Computed values

Compound & Symmetry & System & Method & Remark & Result \\
\hline
Pb7S4Se3 & Cm & neutral Se vacancy (site 2 of 3), 42-atom cell, from the pure elements & DFT-HSE06 & doubtful: it includes the strain energy of another functional's geometry & defect formation enthalpy ΔH$_f$ 2.42 eV \\
In2Al3P4As & Imm2 & - & LMBJ & - & hole eff. mass (directional harmonic avg.) 0.456 m₀ \\
orthorhombic V$_3$Pd$_6$CuAg$_2$ & Cmmm, #65 & - & BEEF-vdW & - & formation energy per atom -0.14 eV/atom \\
Pt3AgCu8 & C2/m & (001) surface, 6.4 Å film & DFT-r2SCAN & - & avg. NN distance r$_{NN}$ 2.572 Å \\
Ga5PAs2Sb2 & I-4m2 & - & r2SCAN+SOC & doubtful: it includes the strain energy of another functional's geometry & formation energy per atom -0.33 eV/atom \\
CsTl4I5 & Immm & (100) surface, 9.9 Å film & DFT (LDA) & - & E$_{vac}$ − E$_{VBM}$ 5.27 eV \\
Bi3SbGa2Te9 & Cm & sheet, 2 layers & HSE03 & doubtful & electron affinity 4.60 eV \\
monoclinic BaIrPtS$_2$O$_4$ & C2, #5 & - & DFT-HSE06 & - & maximum site-projected spin moment 1.310 μ_B \\
hexagonal ScAgAl & P-62c, #190 & - & DFT-HSE06 & - & electronic DOS in a window of about ±0.4 eV centered on the Fermi energy 0.300 states/eV per atom \\
hexagonal Ti$_4$AlCN$_2$ & P6$_3$/mmc, #194 & - & r2SCAN+SOC & - & electronic DOS in a window of about ±0.4 eV centered on the Fermi energy 0.393 states/eV per atom \\
orthorhombic Y$_2$IrRh$_3$Ge$_4$ & C222, #21 & Pb$_\text{Ge}$ (next to 1 Ge and 4 Rh), 1 in 12 & rev-vdW-DF2 & doubtful: it includes the strain energy of another functional's geometry & substitution energy 2.32 eV \\
orthorhombic InAlB$_2$N$_4$ & Pmm2, #25 & - & DFT-HSE06 & - & calculated maximum gap around the Fermi energy 3.537 eV; calculated HOMO-LUMO gap 3.537 eV \\
YPdGa2 & Cmcm & Sn substituting for Ga, 1 in 16 & DFT-PBEsol & - & electronic DOS in a window of about ±0.4 eV centered on the Fermi energy 0.391 states/eV per atom \\
rhombohedral TlYbS$_2$ & R-3m, #166 & neutral V$_\text{S}$, 28-atom cell & DFT-r2SCAN & - & mean outward relaxation of the nearest neighbours around the defect -0.026 Å; largest host-atom relaxation distance 0.266 Å \\
tetragonal TiTaNiAu & P4mm, #99 & - & DFT-r2SCAN & - & a-axis length 3.194 Å; c lattice constant 6.048 Å; density 13.04 g/cm^3; avg. NN distance r$_{NN}$ 2.647 Å; shortest nearest-neighbor distance 2.585 Å \\
rhombohedral SrAu$_2$In & R-3m, #166 & Pb$_\text{In}$, 1 in 8 & DFT-PBEsol & - & substitution energy 0.53 eV \\
Ta3V & Fm-3m & (110) surface, 9.1 Å film & MVS & - & workfunction 5.00 eV \\
ZrCo3Si2 & C2/m & neutral H interstitial, 36-atom cell & DFT-PBEsol & - & electronic DOS in a window of about ±0.4 eV centered on the Fermi energy 0.683 states/eV per atom \\
monoclinic LiTiP$_2$O$_7$ & P2$_1$, #4 & Ge$_\text{P}$ (site 2 of 2), 1 in 8 & DFT-r2SCAN & - & total spin moment per cell 3 μ_B; maximum site-projected spin moment 0.720 μ_B \\
tetragonal CaNiCN & P4/nmm, #129 & (100) slab, 8.6 Å film & DFT-HSE06 & - & workfunction 2.57 eV \\
Na4Zn2FeCuF12 & Cm & - & DFT-r2SCAN & - & electronic DOS in a window of about ±0.4 eV centered on the Fermi energy 0.120 states/eV per atom; spin polarization near E$_F$ -100 %; maximum site-projected spin moment 3.930 μ_B \\
trigonal PdAuSnSb & P3m1, #156 & - & N12 & - & volume 21.4 Å3/atom \\
SrCaAg2 & P4/mmm & (110) surface, 8.0 Å film & HLE17 & - & workfunction 2.93 eV \\
monoclinic Pb$_4$SnS$_5$ & C2/m, #12 & (100) slab, 12.0 Å film & DFT-r2SCAN & - & E$_{vac}$ − E$_{VBM}$ 4.81 eV \\